Re(0001) on CeO2(111) was studied in r2SCAN+rVV10 (remark: this method failed a lab check: a work of adhesion's change between two substrates), where its work of separation equals 2.03 J/m2, its effective work of adhesion min(W_sep, 2γ_metal) equals 2.03 J/m2 and its contact angle θ equals 111 degrees.
Experiment gives Al on C (graphite) a work of adhesion of 0.07 J/m² (1073 K, liquid metal, contact angle). Al(001) on diamond-structured C(111) was studied in r2SCAN+rVV10 (remark: this method failed its lab check), where its work of separation equals 0.98 J/m2, its effective work of adhesion min(W_sep, 2γ_metal) equals 0.98 J/m2 and its contact angle θ equals 100 degrees.
Within r2SCAN+rVV10, a rock-salt NiO(100)/tetragonal BaTe3(001) stack is found to have a work of separation of 0.39 J/m2, a minimum atom–atom distance between film and substrate of 2.96 Å and an interface dipole potential step ΔV of -0.32 eV.
Within r2SCAN+rVV10, Im-3m W(110) on I-42d AgGaS2(110) (remark: this method failed a lab check: work of separation) is found to have a work of separation of 2.76 J/m2.